Computed values

Within HSE06, LiY3S3TeSe in P-6 (remark: doubtful: it includes the strain energy of another functional's geometry) is found to have a formation energy referenced to the P-62m phases of LiY3S3Se2 and LiY3S3Te2 of -2.687 meV/atom.